Calculated properties

transition state of the gas-phase reaction Ru(C2H5)Cp(CO)2 + SiF(OH)(OSiH3)2 → Ru(OSiF(OSiH3)2)Cp(CO)2 + C2H6, singlet path, step 1 of 2; second reactant: a molecular model of a silanol beside a fluoride; surface modeled: silica / ωB97X-D3(BJ) / magnitude of the imaginary frequency 901 cm-1 / Ru-H distance (additional bond between the two reactants) 1.96 Å / Ru-H Mayer bond order (additional bond between the two reactants) 0.16 / total Hirshfeld charge on the first reactant's atoms 0.53 e
transition state for the gas-phase ligand-exchange reaction TaHI$_4$ + SiH$_4$ → TaH$_2$I$_3$ + SiH$_3$I, singlet pathway / ωB97X-D3(BJ) / magnitude of the imaginary frequency 245 cm-1 / Ta-Si distance (additional bond between the two reactants) 3.26 Å / Ta-Si Mayer bond order (additional bond between the two reactants) 0.21 / total Hirshfeld charge on the first reactant's atoms 0.05 e
transition state of the gas-phase oxygen transfer Rh(MeCp) + N2O → RhO(MeCp) + N2, singlet pathway / ωB97X-D3(BJ) (remark: spin-contaminated) / magnitude of the imaginary frequency 75 cm-1 / Rh-N distance (additional bond between the two reactants) 2.02 Å / Rh-N Mayer bond order (additional bond between the two reactants) 0.56 / total Hirshfeld charge on the first reactant's atoms 0.43 e / magnitude of the net spin population on the first reactant's atoms 0.74
gas-phase insertion TS for Sn(CH$_3$)$_4$ + SiF$_2$ → Sn(SiF$_2$CH$_3$)(CH$_3$)$_3$, singlet pathway / ωB97X-D3(BJ) / magnitude of the imaginary frequency 324 cm-1 / total Hirshfeld charge on the first reactant's atoms 0.20 e